Within r2SCAN meta-GGA, La3Ru3Al (No. 63) is found to have a volume-normalised absorption cross-section of a small spherical particle in water over 400–700 nm of 12 μm²/μm³ and a volume-normalised absorption cross-section of a small spherical particle in water over 700–1350 nm of 3.9 μm²/μm³.

Within r2SCAN meta-GGA, YNiCuIn (No. 216) is found to have a volume-normalised absorption cross-section of a small spherical particle in water over 400–700 nm of 27 μm²/μm³ and a volume-normalised absorption cross-section of a small spherical particle in water over 700–1350 nm of 5.6 μm²/μm³.

Within r2SCAN meta-GGA, Ca4ZnGa2 (No. 166) is found to have a volume-normalised absorption cross-section of a small spherical particle in water over 400–700 nm of 26 μm²/μm³ and a volume-normalised absorption cross-section of a small spherical particle in water over 700–1350 nm of 7.3 μm²/μm³.

Within r2SCAN+rVV10, Ba2LaSe3 (No. 164) is found to have a volume-normalised absorption cross-section of a small spherical particle in water over 400–700 nm of 4.3 μm²/μm³ and a volume-normalised absorption cross-section of a small spherical particle in water over 700–1350 nm of 21 μm²/μm³.

Within r2SCAN meta-GGA, CaZn6Ge2 (P4/mmm) is found to have a volume-normalised absorption cross-section of a small spherical particle in water over 400–700 nm of 8.5 μm²/μm³ and a volume-normalised absorption cross-section of a small spherical particle in water over 700–1350 nm of 4.8 μm²/μm³.

Within r2SCAN meta-GGA, CaGaGe3 (No. 11) is found to have a volume-normalised absorption cross-section of a small spherical particle in water over 400–700 nm of 9.4 μm²/μm³ and a volume-normalised absorption cross-section of a small spherical particle in water over 700–1350 nm of 4.8 μm²/μm³.

Within r2SCAN meta-GGA, TaNb4Ga3 (No. 140) is found to have a volume-normalised absorption cross-section of a small spherical particle in water over 400–700 nm of 11 μm²/μm³ and a volume-normalised absorption cross-section of a small spherical particle in water over 700–1350 nm of 4.3 μm²/μm³.

nickel monosilicide (NiSi) (No. 59) was studied in r2SCAN meta-GGA, where its volume-normalised absorption cross-section of a small spherical particle in water over 400–700 nm equals 13 μm²/μm³ and its volume-normalised absorption cross-section of a small spherical particle in water over 700–1350 nm equals 5.6 μm²/μm³.

ScPt5Al2 (No. 139) was studied in r2SCAN meta-GGA, where its volume-normalised absorption cross-section of a small spherical particle in water over 400–700 nm equals 9.7 μm²/μm³ and its volume-normalised absorption cross-section of a small spherical particle in water over 700–1350 nm equals 4.4 μm²/μm³.

Within r2SCAN meta-GGA, FeNi3 (No. 123) is found to have a volume-normalised absorption cross-section of a small spherical particle in water over 400–700 nm of 13 μm²/μm³ and a volume-normalised absorption cross-section of a small spherical particle in water over 700–1350 nm of 4.1 μm²/μm³.

Sc3IrIn3Sn2 (No. 189) was studied in r2SCAN meta-GGA, where its volume-normalised absorption cross-section of a small spherical particle in water over 400–700 nm equals 9.0 μm²/μm³ and its volume-normalised absorption cross-section of a small spherical particle in water over 700–1350 nm equals 3.5 μm²/μm³.

Y3ZnC (No. 221) was studied in r2SCAN meta-GGA, where its volume-normalised absorption cross-section of a small spherical particle in water over 400–700 nm equals 13 μm²/μm³ and its volume-normalised absorption cross-section of a small spherical particle in water over 700–1350 nm equals 6.9 μm²/μm³.

Ca2Rh4Sn3Ge (No. 115) was studied in r2SCAN meta-GGA, where its volume-normalised absorption cross-section of a small spherical particle in water over 400–700 nm equals 28 μm²/μm³ and its volume-normalised absorption cross-section of a small spherical particle in water over 700–1350 nm equals 5.0 μm²/μm³.

Within r2SCAN meta-GGA, CuGaAl4 (No. 141) is found to have a volume-normalised absorption cross-section of a small spherical particle in water over 400–700 nm of 4.8 μm²/μm³ and a volume-normalised absorption cross-section of a small spherical particle in water over 700–1350 nm of 6.0 μm²/μm³.

Ca2Pd2Pt2As3 (I-4m2) was studied in r2SCAN meta-GGA, where its volume-normalised absorption cross-section of a small spherical particle in water over 400–700 nm equals 20 μm²/μm³ and its volume-normalised absorption cross-section of a small spherical particle in water over 700–1350 nm equals 7.3 μm²/μm³.

Within r2SCAN meta-GGA, La8InAl2 (Immm) is found to have a volume-normalised absorption cross-section of a small spherical particle in water over 400–700 nm of 16 μm²/μm³ and a volume-normalised absorption cross-section of a small spherical particle in water over 700–1350 nm of 3.8 μm²/μm³.

Within r2SCAN meta-GGA, CaAlGe2 (P-3m1) is found to have a volume-normalised absorption cross-section of a small spherical particle in water over 400–700 nm of 6.0 μm²/μm³ and a volume-normalised absorption cross-section of a small spherical particle in water over 700–1350 nm of 1.5 μm²/μm³.

Within r2SCAN meta-GGA, ScRuSn2 (I4/mmm) is found to have a volume-normalised absorption cross-section of a small spherical particle in water over 400–700 nm of 12 μm²/μm³ and a volume-normalised absorption cross-section of a small spherical particle in water over 700–1350 nm of 4.3 μm²/μm³.

Within r2SCAN meta-GGA, Cu3Rh3S8 (No. 166) is found to have a volume-normalised absorption cross-section of a small spherical particle in water over 400–700 nm of 13 μm²/μm³ and a volume-normalised absorption cross-section of a small spherical particle in water over 700–1350 nm of 6.6 μm²/μm³.

La4Co2Ag (No. 63) was studied in r2SCAN meta-GGA, where its volume-normalised absorption cross-section of a small spherical particle in water over 400–700 nm equals 18 μm²/μm³ and its volume-normalised absorption cross-section of a small spherical particle in water over 700–1350 nm equals 4.4 μm²/μm³.

Within r2SCAN meta-GGA, Zr2Au6In (No. 12) is found to have a volume-normalised absorption cross-section of a small spherical particle in water over 400–700 nm of 13 μm²/μm³ and a volume-normalised absorption cross-section of a small spherical particle in water over 700–1350 nm of 4.7 μm²/μm³.

TaCoAl (No. 189) was studied in r2SCAN meta-GGA, where its volume-normalised absorption cross-section of a small spherical particle in water over 400–700 nm equals 8.7 μm²/μm³ and its volume-normalised absorption cross-section of a small spherical particle in water over 700–1350 nm equals 2.3 μm²/μm³.

Within r2SCAN+rVV10, Hg2UF6 (No. 162) is found to have a volume-normalised absorption cross-section of a small spherical particle in water over 400–700 nm of 4.5 μm²/μm³ and a volume-normalised absorption cross-section of a small spherical particle in water over 700–1350 nm of 24 μm²/μm³.

Mo2SbSe2 (No. 11) was studied in r2SCAN meta-GGA, where its volume-normalised absorption cross-section of a small spherical particle in water over 400–700 nm equals 7.0 μm²/μm³ and its volume-normalised absorption cross-section of a small spherical particle in water over 700–1350 nm equals 3.9 μm²/μm³.